Calculated properties

Within MACE-MPA-0 (machine-learned potential), orthorhombic Mo3NP in Cmcm (remark: without LO-TO splitting) is found to have a highest Γ-point phonon frequency of 474 cm^-1.